Computed values

[HISS] single absorbed water molecule in amorphous Ga₂O₃ (as H2O or 2 OH), at a site beside a void where it rests at charge 0 as two hydroxyls, with O bonded to Ga at 1.90 Å, Ga at 1.92 Å, and O bonded to Ga at 1.87 Å, Ga at 2.25 Å (remark: a learned potential made the glass; not checked against measurements, and a related check on crystals missed; one site in one model): energy as two hydroxyls less that as the whole molecule = -0.27 eV
[DD-PBE0] single absorbed water molecule in amorphous InGaZnO₄ (as H2O or 2 OH), at a site beside a void where it rests at charge 0 as two hydroxyls, with O bonded to Ga at 1.87 Å, In at 2.23 Å, and O bonded to Zn at 1.99 Å, In at 2.12 Å (remark: a learned potential made the glass; not checked against measurements, and a related check on crystals missed; one site in one model): energy as two hydroxyls less that as the whole molecule = -0.21 eV
[HSE06 (relaxed in HSE06)] one added water molecule (whole or as two hydroxyls) in amorphous Ga-Zn oxide (Ga:Zn = 1:2), at a site beside a void where it rests at charge 0 as two hydroxyls, with O bonded to Ga at 1.90 Å, Zn at 2.02 Å, Zn at 2.43 Å, and O bonded to Zn at 1.96 Å, Zn at 1.97 Å (remark: a learned potential made the glass; not checked against measurements, and a related check on crystals missed; one site in one model): energy as two hydroxyls less that as the whole molecule = -0.35 eV
[r2SCAN] one added water molecule (whole or as two hydroxyls) in amorphous In-Ga-Zn oxide (In:Ga:Zn = 2:1:1), at a site beside a void where it rests at charge 0 as two hydroxyls, with O bonded to Zn at 1.97 Å, Zn at 2.04 Å, Ga at 2.08 Å, and O bonded to Zn at 2.01 Å, In at 2.23 Å, In at 2.35 Å (remark: a learned potential made the glass; not checked against measurements, and a related check on crystals missed; one site in one model; includes a lasting rearrangement of the glass): energy as two hydroxyls less that as the whole molecule = -1.03 eV